Calculated properties

* monoclinic MgY<sub>5</sub>Se<sub>6</sub> (space group C2/m): r²SCAN mean atomic volume 23.4 A^3/atom